V<sub>12</sub>FeSi<sub>3</sub> (space group Pmmm, No. 47) / r²SCAN / cell volume per atom: 12.7 Å³/atom
Pt<sub>12</sub>In<sub>3</sub>Ga (space group P4/mmm, No. 123) / r²SCAN / mean atoms-in-molecules (AIM) charge on Pt: -0.37 e / mean atoms-in-molecules (AIM) charge on In: 1.15 e / mean atoms-in-molecules (AIM) charge on Ga: 1.00 e
La<sub>5</sub>Al<sub>2</sub> (space group Ibam, No. 72) / r²SCAN / mean atoms-in-molecules (AIM) charge on La: 0.66 e / mean atoms-in-molecules (AIM) charge on Al: -1.66 e
Pd<sub>3</sub>Cu<sub>2</sub>Ag (space group P4/mmm, No. 123) / r²SCAN / avg. Im ε<sub>inter</sub> for λ from 800 to 2500 nm: 23
Mg<sub>6</sub>AuZn (space group I4/mmm, No. 139) / r²SCAN / d<sub>NN</sub>(Mg–Au): 2.81 Å / d<sub>NN</sub>(Mg–Zn): 2.81 Å / distance between nearest magnesium atoms: 3.12 Å
V<sub>15</sub>Al (space group Pm-3m, No. 221) / r²SCAN / maximum sphere-projected spin moment: 0.89 μ_B
SrCuP<sub>2</sub> (space group Fmm2, No. 42) / r²SCAN / ε<sub>2</sub>^inter(3 eV): 6.6 / ε<sub>2</sub>^inter(5 eV): 11
GeHF5 (space group Cc) / r2SCAN+rVV10 shifted to the HSE06 gap / lowest photon energy with direct absorption coefficient α<sub>dir</sub> ≥ 1 μm⁻¹: 8.32 eV / calculated absorption threshold measured from the band-gap energy: 0.39 eV / lowest photon energy with direct absorption coefficient α<sub>dir</sub> ≥ 10 μm⁻¹: 8.74 eV / direct-transition absorption coefficient α(589 nm): 0.00 per μm / ideal solar cell efficiency for a 0.5 μm thick absorber with direct absorption only: 0.0 %
Mg<sub>6</sub>ZnMnO<sub>8</sub> (space group P4/mmm, No. 123) / r2SCAN+U / average electron effective mass: 0.35 m₀
Ba<sub>2</sub>CuAg (space group Pmc2<sub>1</sub>, No. 26) / r²SCAN / hyperbolic bandwidth: 0.00 eV / avg. Im ε<sub>inter</sub> for λ from 800 to 2500 nm: 32
CaBi15Ti12O48 (space group P1) / r²SCAN / net spin moment with SOC: 1.00 μB per formula unit
EuMn<sub>2</sub>GeN (space group Cmcm, No. 63) / r²SCAN / cell volume per atom: 15.9 Å³/atom